| compound | system | theory | remark | result |
|---|---|---|---|---|
| a-Ta2O5 (4.7 OH/nm²) | C atom (in C8H20N2OTa; bonded to 3 H and C; C-C 1.52 Å) of the adsorbed product of the step O-Ta(NtBu)(NEt2)2* + H2O → O-Ta(NtBu)(NEt2)(OH)* + HNEt2 (earlier: Ta(NtBu)(NEt2)3 binds at O-H and loses NEt2 as HNEt2), surface concentration Γ = 0.79 nm⁻² | PBEsol ΔSCF on r2SCAN+rVV10 geometries | its lab check passed, but had no case like this; one small patch, and a learned potential made the glass; the surface is metastable, as it has a lower form; the product may have lower forms | C 1s BE (vs. E_vac of the adsorbate-free surface, one-point calibration to experiment) 289.67 eV |
| pristine Ir(111) | C atom (in C2H6N; bonded to 3 H and N; one of 2 alike) of the adsorbed product of the step Ta(NMe2)5 → Ta(NMe2)4* + NMe2*, surface concentration Γ = 0.98 nm⁻² | r2SCAN ΔSCF on r2SCAN+rVV10 geometries | its lab check passed, but had no case like this; the product may have lower forms | BE(C 1s) relative to the Fermi edge with single-line experimental calibration 284.91 eV |
| pristine Ta(110) | C atom (in C4H12NSi; bonded to 3 H and N; one of 2 alike) of reacted SiMe2(NMe2)2 (split into C4H12NSi (on Ta), C2H5N (on Ta) and H (on Ta)), surface concentration Γ = 0.81 nm⁻² | PBEsol ΔSCF on r2SCAN+rVV10 geometries | its lab check passed, but had no case like this; other products may be lower | BE(C 1s) relative to the Fermi edge with single-line experimental calibration 285.58 eV |
| (101) surface of α-cristobalite SiO2 with a single-silanol density of 4.9 nm⁻² | C atom (in C10H24N3O3W; bonded to N and 3 C; one of 2 alike) of the adsorbed product of the step O-W(NtBu)2(NMe2)* + O3 → O-W(NtBu)2(NMeCH2-OOOH)* (earlier: W(NtBu)2(NMe2)2 binds at O-H and loses NMe2 as HNMe2), surface concentration Γ = 0.61 nm⁻² | r2SCAN ΔSCF on r2SCAN+rVV10 geometries | its lab check passed, but had no case like this; the product may have lower forms | C 1s BE (vs. E_vac of the adsorbate-free surface, one-point calibration to experiment) 291.35 eV |